Simulation summary

With r²SCAN+D3(BJ), we obtain for an isolated sheet of 6H-I$_2$Pb (1-layer) an electron affinity of 3.68 eV.